Relaxed structures from a DFT study of interstitial Mn at the Frank partial of interstitial type in Si (Fd-3m)

They can include metastable forms and reference structures, such as a clean host or a free molecule. Learned potentials proposed many of the starting structures, and made any amorphous part.

The defect in the dipole's cell (MnSi624, charge +3, net moment 4 μB), relaxed in r2SCAN:
625
Lattice="20.0514 -20.3168 -0.0005 20.2121 20.3168 -0.0013 0 0 15.3992" pbc="T T T"
Si 25.361 -12.395 0.025
Si 18.646 -9.759 0.018
Si 14.133 -9.141 0.002
Si 20.893 -9.018 0.04
Si 14.143 -6.755 0.042
Si 25.565 6.806 0.029
Si 18.804 9.018 0.038
Si 21.051 9.769 0.015
Si 14.339 12.391 0.02
Si 25.371 -10.051 0.06
Si 27.66 -9.531 0.101
Si 27.652 -7.15 0.114
Si 20.91 -6.671 0.078
Si 29.925 -6.59 0.123
Si 23.186 -6 0.098
Si 16.376 -5.89 0.067
Si 23.212 -3.633 0.135
Si 16.386 -3.512 0.117
Si 11.804 -2.809 0.119
Si 18.663 -2.736 0.127
Si 21.042 2.75 0.126
Si 27.971 3.056 0.098
Si 23.321 3.535 0.112
Si 16.459 3.602 0.139
Si 23.336 5.917 0.063
Si 16.501 5.977 0.099
Si 9.778 6.556 0.133
Si 18.781 6.667 0.077
Si 12.048 7.132 0.119
Si 12.041 9.514 0.101
Si 14.328 10.046 0.058
Si 29.946 -4.2 0.152
Si 25.492 -2.957 0.156
Si 18.712 -0.365 0.19
Si 20.986 0.378 0.188
Si 14.171 2.893 0.167
Si 9.763 4.157 0.179
Si 25.42 -0.558 0.266
Si 14.181 0.474 0.278
Si 11.919 -0.294 0.424
Si 27.685 0.004 0.405
Si 8.303 -1.339 1.469
Si 31.31 1.367 1.469
Si 6.015 -1.133 1.594
Si 33.628 1.162 1.631
Si 35.835 -1.938 1.736
Si 33.718 -1.107 1.652
Si 5.959 1.13 1.663
Si 3.849 1.961 1.738
Si 37.81 1.984 1.733
Si 22.087 18.35 1.73
Si 19.938 19.161 1.747
Si 19.745 -19.144 1.753
Si 17.564 -15.991 1.836
Si 6.385 -4.763 1.838
Si 8.504 -3.634 1.838
Si 31.211 3.71 1.815
Si 33.338 4.814 1.836
Si 22.131 16.009 1.832
Si 24.119 -16.054 1.874
Si 19.759 -15.2 1.856
Si 13.095 -13.176 1.867
Si 26.443 -13.249 1.95
Si 19.754 -12.869 1.899
Si 15.278 -12.216 1.888
Si 21.989 -12.145 1.922
Si 15.28 -9.86 1.926
Si 10.818 -9.551 1.89
Si 17.507 -9.011 1.947
Si 10.861 -7.176 1.888
Si 33.331 -4.743 1.897
Si 35.624 -4.244 1.867
Mn 28.679 1.532 1.918
Si 6.367 4.741 1.905
Si 28.862 7.26 1.881
Si 22.199 9.032 1.943
Si 28.893 9.632 1.891
Si 24.424 9.894 1.921
Si 17.709 12.15 1.918
Si 24.432 12.251 1.884
Si 19.943 12.881 1.894
Si 13.258 13.246 1.945
Si 26.614 13.228 1.863
Si 19.936 15.213 1.851
Si 28.742 -10.446 2.031
Si 22.006 -9.812 1.963
Si 24.283 -9.195 1.988
Si 31.006 -7.509 2.039
Si 24.297 -6.835 2.022
Si 17.521 -6.65 1.989
Si 26.58 -6.232 2.046
Si 12.984 -6.021 1.971
Si 19.782 -5.881 2.008
Si 12.971 -3.588 2.035
Si 19.811 -3.518 2.049
Si 15.232 -2.733 2.05
Si 24.482 2.751 2.037
Si 19.889 3.529 2.046
Si 26.719 3.699 2.017
Si 19.922 5.892 2.005
Si 26.731 6.123 1.97
Si 13.114 6.202 2.047
Si 22.183 6.67 1.983
Si 15.395 6.822 2.021
Si 8.7 7.49 2.043
Si 15.415 9.185 1.986
Si 17.691 9.814 1.959
Si 10.963 10.428 2.03
Si 26.598 -3.831 2.081
Si 28.9 -3.288 2.134
Si 22.098 -2.793 2.066
Si 22.118 -0.412 2.123
Si 17.574 0.422 2.122
Si 17.601 2.798 2.066
Si 10.797 3.153 2.138
Si 13.078 3.796 2.083
Si 15.308 -0.339 2.176
Si 24.384 0.347 2.172
Si 10.883 0.717 2.423
Si 28.836 -0.919 2.544
Si 8.831 -0.071 3.333
Si 30.862 0.052 3.363
Si 5.037 -1.922 3.541
Si 32.556 -1.604 3.583
Si 2.88 -1.155 3.645
Si 36.799 1.174 3.645
Si 7.161 1.596 3.581
Si 34.642 1.953 3.559
Si 20.76 -18.338 3.68
Si 36.84 -1.141 3.66
Si 2.847 1.159 3.665
Si 18.927 18.352 3.676
Si 20.833 -15.996 3.777
Si 23.052 -15.259 3.802
Si 16.478 -15.22 3.769
Si 16.437 -12.898 3.811
Si 23.079 -12.945 3.845
Si 18.649 -12.094 3.828
Si 11.968 -10.203 3.818
Si 9.712 -6.53 3.803
Si 5.182 -4.213 3.753
Si 9.731 -4.14 3.788
Si 32.253 -3.891 3.82
Si 7.445 3.883 3.826
Si 30.008 4.24 3.776
Si 34.52 4.245 3.757
Si 30.014 6.621 3.799
Si 32.147 7.755 3.797
Si 27.742 10.269 3.818
Si 21.054 12.11 3.823
Si 27.787 12.632 3.796
Si 23.265 12.923 3.805
Si 16.619 12.954 3.839
Si 23.226 15.245 3.763
Si 16.643 15.27 3.794
Si 18.861 16.009 3.772
Si 25.361 -12.395 3.876
Si 25.372 -10.051 3.912
Si 18.651 -9.754 3.87
Si 14.127 -9.149 3.854
Si 20.899 -9.009 3.891
Si 14.14 -6.76 3.893
Si 20.92 -6.659 3.93
Si 16.373 -5.892 3.918
Si 23.337 5.916 3.91
Si 16.501 5.977 3.949
Si 18.781 6.667 3.927
Si 25.563 6.813 3.895
Si 18.803 9.018 3.887
Si 25.581 9.203 3.854
Si 21.051 9.769 3.865
Si 14.328 10.046 3.909
Si 14.339 12.391 3.872
Si 27.661 -9.531 3.954
Si 27.655 -7.149 3.971
Si 29.93 -6.595 3.988
Si 23.2 -5.979 3.95
Si 29.946 -4.208 4.045
Si 23.236 -3.603 3.988
Si 16.384 -3.514 3.968
Si 25.524 -2.905 4.016
Si 11.804 -2.809 3.97
Si 18.661 -2.737 3.978
Si 18.711 -0.365 4.041
Si 20.985 0.377 4.041
Si 21.043 2.75 3.973
Si 14.171 2.893 4.017
Si 27.931 2.933 3.951
Si 23.324 3.532 3.957
Si 16.459 3.602 3.989
Si 9.763 4.157 4.029
Si 9.778 6.556 3.983
Si 12.048 7.132 3.969
Si 12.041 9.514 3.953
Si 25.506 -0.484 4.118
Si 14.18 0.474 4.128
Si 11.919 -0.294 4.275
Si 27.778 0.227 4.286
Si 8.302 -1.338 5.319
Si 31.388 1.357 5.334
Si 6.014 -1.133 5.444
Si 33.743 -1.113 5.513
Si 5.958 1.131 5.513
Si 33.676 1.151 5.464
Si 19.743 -19.144 5.601
Si 35.851 -1.951 5.589
Si 3.848 1.961 5.589
Si 37.807 1.984 5.581
Si 22.086 18.351 5.58
Si 19.937 19.161 5.597
Si 24.12 -16.054 5.724
Si 17.566 -15.99 5.688
Si 19.761 -15.198 5.707
Si 13.091 -13.193 5.72
Si 19.757 -12.867 5.749
Si 15.273 -12.222 5.739
Si 10.813 -9.561 5.741
Si 10.86 -7.183 5.738
Si 6.384 -4.761 5.689
Si 35.63 -4.252 5.718
Si 8.503 -3.633 5.689
Si 31.197 3.662 5.683
Si 33.314 4.796 5.688
Si 28.847 7.229 5.736
Si 28.891 9.61 5.74
Si 24.431 12.254 5.736
Si 19.943 12.881 5.744
Si 26.612 13.231 5.715
Si 19.936 15.212 5.701
Si 22.13 16.009 5.682
Si 26.444 -13.249 5.8
Si 21.992 -12.141 5.772
Si 15.278 -9.865 5.777
Si 22.011 -9.806 5.813
Si 24.288 -9.184 5.838
Si 17.506 -9.013 5.798
Si 17.521 -6.652 5.839
Si 12.982 -6.025 5.821
Si 33.333 -4.74 5.75
Si 6.367 4.741 5.755
Si 26.73 6.056 5.81
Si 22.184 6.667 5.833
Si 22.199 9.03 5.793
Si 15.415 9.185 5.836
Si 17.691 9.815 5.809
Si 24.422 9.898 5.775
Si 17.709 12.151 5.767
Si 13.259 13.248 5.797
Si 28.742 -10.446 5.882
Si 31.007 -7.512 5.898
Si 24.307 -6.821 5.872
Si 26.59 -6.209 5.896
Si 19.782 -5.881 5.858
Si 26.623 -3.8 5.932
Si 12.97 -3.59 5.885
Si 19.812 -3.518 5.898
Si 22.1 -2.791 5.916
Si 15.23 -2.734 5.9
Si 24.47 2.74 5.888
Si 17.602 2.797 5.916
Si 19.891 3.528 5.895
Si 26.727 3.607 5.892
Si 13.078 3.796 5.933
Si 19.922 5.892 5.854
Si 13.114 6.201 5.897
Si 15.396 6.822 5.871
Si 8.701 7.49 5.893
Si 10.964 10.427 5.884
Si 28.903 -3.165 5.983
Si 22.126 -0.414 5.97
Si 15.307 -0.34 6.026
Si 24.394 0.345 6.021
Si 17.573 0.422 5.973
Si 10.797 3.153 5.988
Si 28.831 -0.724 6.298
Si 10.882 0.718 6.273
Si 8.829 -0.07 7.183
Si 30.872 0.083 7.2
Si 5.035 -1.92 7.391
Si 32.54 -1.587 7.43
Si 7.157 1.595 7.432
Si 34.652 1.945 7.409
Si 20.757 -18.337 7.53
Si 2.877 -1.155 7.495
Si 36.843 -1.142 7.514
Si 2.844 1.16 7.515
Si 36.806 1.173 7.5
Si 18.93 18.351 7.529
Si 20.834 -15.995 7.627
Si 16.471 -15.222 7.616
Si 5.18 -4.21 7.603
Si 9.731 -4.142 7.637
Si 29.971 4.178 7.63
Si 34.514 4.237 7.604
Si 29.995 6.572 7.649
Si 32.128 7.732 7.645
Si 27.788 12.625 7.643
Si 23.224 15.247 7.614
Si 16.645 15.266 7.646
Si 18.863 16.008 7.622
Si 23.052 -15.258 7.652
Si 16.436 -12.9 7.66
Si 23.081 -12.943 7.694
Si 25.363 -12.391 7.725
Si 18.648 -12.094 7.677
Si 11.96 -10.22 7.666
Si 18.652 -9.753 7.719
Si 14.121 -9.157 7.703
Si 20.9 -9.007 7.74
Si 14.138 -6.766 7.742
Si 9.71 -6.533 7.652
Si 32.253 -3.876 7.669
Si 7.445 3.883 7.676
Si 25.569 6.788 7.736
Si 18.803 9.017 7.737
Si 25.586 9.184 7.697
Si 21.051 9.768 7.715
Si 27.742 10.26 7.664
Si 21.054 12.109 7.673
Si 14.34 12.392 7.722
Si 23.263 12.925 7.655
Si 16.621 12.951 7.69
Si 25.375 -10.047 7.761
Si 27.663 -9.524 7.802
Si 27.656 -7.14 7.817
Si 20.923 -6.656 7.779
Si 29.924 -6.565 7.829
Si 23.202 -5.972 7.799
Si 16.372 -5.895 7.767
Si 23.244 -3.596 7.838
Si 16.384 -3.516 7.817
Si 11.803 -2.81 7.819
Si 18.662 -2.738 7.827
Si 21.045 2.748 7.823
Si 27.911 2.825 7.817
Si 23.324 3.53 7.812
Si 16.46 3.602 7.838
Si 23.336 5.911 7.761
Si 16.502 5.977 7.799
Si 9.778 6.555 7.833
Si 18.781 6.666 7.776
Si 12.049 7.13 7.82
Si 12.043 9.511 7.804
Si 14.329 10.047 7.759
Si 29.939 -4.163 7.876
Si 25.53 -2.89 7.864
Si 18.713 -0.366 7.889
Si 20.989 0.376 7.887
Si 14.172 2.892 7.867
Si 9.763 4.156 7.879
Si 25.522 -0.468 7.974
Si 14.179 0.474 7.977
Si 11.918 -0.295 8.124
Si 27.779 0.305 8.13
Si 8.3 -1.338 9.168
Si 31.387 1.363 9.184
Si 6.013 -1.133 9.294
Si 33.672 1.152 9.312
Si 35.844 -1.949 9.439
Si 33.735 -1.112 9.361
Si 5.954 1.131 9.364
Si 3.843 1.961 9.44
Si 37.81 1.984 9.436
Si 22.086 18.351 9.431
Si 19.937 19.161 9.449
Si 19.745 -19.144 9.455
Si 17.564 -15.991 9.535
Si 6.383 -4.761 9.537
Si 8.503 -3.633 9.537
Si 31.196 3.664 9.532
Si 33.312 4.795 9.535
Si 22.13 16.01 9.533
Si 24.12 -16.054 9.574
Si 19.76 -15.198 9.555
Si 13.088 -13.195 9.566
Si 26.444 -13.249 9.649
Si 19.757 -12.867 9.598
Si 15.27 -12.223 9.586
Si 21.992 -12.141 9.621
Si 15.277 -9.866 9.625
Si 10.811 -9.564 9.588
Si 17.505 -9.013 9.646
Si 10.86 -7.185 9.586
Si 33.332 -4.736 9.597
Si 35.629 -4.252 9.567
Si 6.367 4.741 9.604
Si 28.842 7.223 9.581
Si 22.199 9.028 9.642
Si 28.89 9.604 9.586
Si 24.424 9.892 9.617
Si 17.709 12.149 9.618
Si 24.432 12.249 9.581
Si 19.944 12.88 9.594
Si 26.611 13.23 9.561
Si 13.258 13.252 9.645
Si 19.936 15.212 9.551
Si 28.742 -10.444 9.729
Si 22.011 -9.806 9.662
Si 24.288 -9.183 9.687
Si 31.004 -7.503 9.736
Si 24.307 -6.82 9.72
Si 17.521 -6.652 9.687
Si 26.589 -6.207 9.744
Si 12.981 -6.026 9.669
Si 19.782 -5.881 9.706
Si 12.97 -3.591 9.734
Si 19.813 -3.518 9.747
Si 15.23 -2.735 9.748
Si 24.476 2.746 9.745
Si 19.893 3.527 9.746
Si 26.733 3.612 9.728
Si 19.923 5.891 9.704
Si 26.726 6.053 9.666
Si 13.115 6.2 9.748
Si 22.185 6.665 9.684
Si 15.396 6.821 9.721
Si 8.701 7.491 9.742
Si 15.416 9.184 9.686
Si 17.691 9.813 9.66
Si 10.962 10.432 9.728
Si 26.624 -3.799 9.777
Si 28.902 -3.156 9.832
Si 22.1 -2.79 9.764
Si 22.125 -0.413 9.82
Si 17.573 0.421 9.82
Si 17.604 2.797 9.766
Si 10.797 3.152 9.838
Si 13.079 3.795 9.783
Si 15.307 -0.34 9.874
Si 24.39 0.35 9.869
Si 28.815 -0.714 10.128
Si 10.883 0.717 10.123
Si 8.829 -0.071 11.032
Si 30.858 0.09 11.045
Si 5.035 -1.921 11.241
Si 32.528 -1.582 11.278
Si 2.878 -1.155 11.346
Si 7.159 1.596 11.28
Si 34.646 1.945 11.259
Si 20.751 -18.338 11.386
Si 36.838 -1.142 11.363
Si 2.84 1.16 11.369
Si 36.8 1.173 11.352
Si 34.516 4.24 11.45
Si 18.926 18.351 11.379
Si 20.832 -15.996 11.475
Si 23.051 -15.259 11.501
Si 16.473 -15.222 11.464
Si 16.437 -12.899 11.506
Si 23.079 -12.944 11.543
Si 18.649 -12.094 11.525
Si 11.961 -10.217 11.514
Si 9.711 -6.531 11.499
Si 5.181 -4.212 11.453
Si 9.731 -4.141 11.485
Si 32.253 -3.874 11.517
Si 7.445 3.883 11.525
Si 29.972 4.183 11.476
Si 29.996 6.577 11.495
Si 32.129 7.735 11.491
Si 25.583 9.193 11.545
Si 27.74 10.266 11.507
Si 21.054 12.11 11.523
Si 27.787 12.63 11.489
Si 23.265 12.922 11.503
Si 16.62 12.952 11.54
Si 23.225 15.244 11.463
Si 16.644 15.267 11.495
Si 18.862 16.008 11.472
Si 25.362 -12.394 11.574
Si 25.373 -10.05 11.609
Si 18.651 -9.754 11.567
Si 14.121 -9.156 11.551
Si 20.899 -9.009 11.589
Si 14.137 -6.765 11.591
Si 20.921 -6.658 11.627
Si 23.2 -5.975 11.647
Si 16.371 -5.895 11.615
Si 23.337 5.912 11.614
Si 16.502 5.977 11.649
Si 18.782 6.666 11.626
Si 25.565 6.801 11.582
Si 18.804 9.017 11.587
Si 12.041 9.514 11.649
Si 21.052 9.768 11.564
Si 14.328 10.047 11.608
Si 14.339 12.392 11.57
Si 27.661 -9.528 11.65
Si 27.655 -7.146 11.663
Si 29.924 -6.576 11.673
Si 29.942 -4.181 11.709
Si 23.24 -3.6 11.685
Si 16.383 -3.516 11.666
Si 25.526 -2.897 11.709
Si 11.803 -2.809 11.668
Si 18.66 -2.738 11.675
Si 18.709 -0.367 11.737
Si 20.983 0.376 11.734
Si 21.046 2.748 11.677
Si 27.91 2.828 11.66
Si 14.172 2.892 11.717
Si 23.327 3.528 11.667
Si 16.46 3.602 11.688
Si 9.763 4.157 11.729
Si 9.778 6.556 11.682
Si 12.048 7.132 11.668
Si 25.514 -0.475 11.819
Si 14.181 0.474 11.827
Si 11.919 -0.295 11.974
Si 27.767 0.298 11.972
Si 8.302 -1.338 13.018
Si 31.371 1.373 13.036
Si 6.015 -1.133 13.143
Si 33.726 -1.11 13.208
Si 5.958 1.13 13.213
Si 33.657 1.155 13.161
Si 19.733 -19.144 13.31
Si 35.836 -1.947 13.288
Si 3.848 1.961 13.288
Si 37.793 1.983 13.293
Si 22.086 18.35 13.281
Si 19.936 19.161 13.298
Si 24.119 -16.054 13.423
Si 17.564 -15.991 13.383
Si 19.76 -15.2 13.404
Si 13.095 -13.185 13.41
Si 19.754 -12.869 13.447
Si 15.276 -12.219 13.433
Si 10.813 -9.557 13.435
Si 10.86 -7.179 13.434
Si 6.384 -4.762 13.386
Si 33.332 -4.738 13.443
Si 35.628 -4.25 13.416
Si 8.504 -3.634 13.387
Si 31.201 3.684 13.378
Si 33.32 4.804 13.38
Si 28.845 7.244 13.423
Si 28.888 9.62 13.43
Si 24.432 12.252 13.432
Si 19.944 12.881 13.444
Si 26.613 13.229 13.411
Si 19.935 15.213 13.401
Si 22.13 16.009 13.382
Si 26.443 -13.249 13.499
Si 21.99 -12.144 13.471
Si 15.279 -9.863 13.473
Si 22.008 -9.81 13.511
Si 24.285 -9.19 13.535
Si 17.506 -9.013 13.495
Si 17.519 -6.652 13.536
Si 12.983 -6.023 13.518
Si 6.367 4.741 13.454
Si 26.727 6.071 13.508
Si 22.184 6.669 13.533
Si 22.199 9.031 13.492
Si 15.415 9.185 13.535
Si 17.691 9.815 13.509
Si 24.423 9.896 13.467
Si 17.709 12.151 13.468
Si 13.257 13.25 13.494
Si 28.742 -10.446 13.579
Si 31.005 -7.51 13.582
Si 24.302 -6.828 13.568
Si 26.585 -6.22 13.591
Si 19.78 -5.883 13.555
Si 26.617 -3.816 13.62
Si 12.971 -3.589 13.584
Si 19.808 -3.52 13.596
Si 22.094 -2.796 13.612
Si 15.231 -2.733 13.598
Si 24.48 2.74 13.604
Si 17.602 2.797 13.616
Si 19.89 3.528 13.596
Si 26.734 3.633 13.558
Si 13.078 3.796 13.632
Si 19.923 5.892 13.555
Si 13.114 6.202 13.596
Si 15.396 6.822 13.57
Si 8.7 7.49 13.592
Si 10.963 10.428 13.577
Si 28.906 -3.199 13.662
Si 22.113 -0.417 13.666
Si 15.308 -0.34 13.725
Si 24.376 0.338 13.708
Si 17.574 0.422 13.671
Si 10.797 3.153 13.687
Si 28.821 -0.776 13.94
Si 10.883 0.717 13.972
Si 8.831 -0.072 14.882
Si 30.838 0.066 14.876
Si 5.037 -1.922 15.091
Si 32.522 -1.591 15.126
Si 7.16 1.595 15.13
Si 34.615 1.949 15.117
Si 20.759 -18.338 15.23
Si 2.88 -1.155 15.195
Si 36.837 -1.141 15.21
Si 2.846 1.159 15.215
Si 36.778 1.174 15.212
Si 18.926 18.352 15.228
Si 20.832 -15.996 15.326
Si 16.476 -15.222 15.314
Si 9.712 -6.531 15.35
Si 5.182 -4.213 15.303
Si 9.732 -4.141 15.336
Si 34.518 4.245 15.297
Si 30.021 4.318 15.315
Si 30.033 6.671 15.339
Si 32.161 7.779 15.338
Si 27.788 12.63 15.341
Si 23.226 15.245 15.313
Si 16.642 15.27 15.346
Si 18.861 16.009 15.322
Si 23.051 -15.259 15.351
Si 16.434 -12.9 15.357
Si 23.078 -12.945 15.393
Si 18.646 -12.098 15.376
Si 11.974 -10.186 15.363
Si 32.254 -3.884 15.367
Si 7.445 3.883 15.375
Si 25.583 9.197 15.396
Si 27.743 10.266 15.36
Si 21.054 12.11 15.373
Si 23.265 12.923 15.354
Si 16.619 12.954 15.39
